Simulation summary

## reaction Ru(Me-amd)2(CO)2* → Ru(CH3NC(CH3)NCH2)(Me-amd)(CO)2* + H* on Ru(0001), Me-amd: N,N'-dimethylacetamidinate
rev-vdW-DF2 results
modulus of the imaginary harmonic frequency of the transition structure on a rigid slab: 860 cm^-1
ΔZPE‡ (forward): -0.13 eV